{"compound": "Ga2SiTe", "space_group": "I-42d", "method": "HSE06", "hole mass (harmonic mean over directions) [m_e]": 0.177}
{"compound": "SnZnS2", "space_group": "No. 8", "system": "nanosheet, 3 layers", "method": "r2SCAN+D3(BJ)-ATM+SOC", "hole mass (harmonic mean over directions) [m_e]": 1.555}
{"compound": "In4Se3S", "space_group": "P2/m", "method": "vdW-DF2", "hole mass (harmonic mean over directions) [m_e]": 0.162}
{"compound": "ZrSe2 (zirconium diselenide)", "space_group": "No. 166", "method": "r2SCAN+D3(BJ)-ATM", "hole mass (harmonic mean over directions) [m_e]": 0.285}
{"compound": "TlCdF2Br", "space_group": "No. 99", "method": "r2SCAN+rVV10", "hole mass (harmonic mean over directions) [m_e]": 1.529}
{"compound": "InGeTe3", "space_group": "P-31m", "system": "sheet, 4 layers", "method": "SG4", "remark": "doubtful", "hole mass (harmonic mean over directions) [m_e]": 0.311}
{"compound": "ZnGa2PoTe3", "space_group": "Cm", "method": "PBEsol", "remark": "doubtful: the gap is so narrow that the bands may be inverted", "hole mass (harmonic mean over directions) [m_e]": 0.229}
{"compound": "K5AuP2", "space_group": "No. 166", "method": "mBEEF", "remark": "doubtful", "hole mass (harmonic mean over directions) [m_e]": 2.772}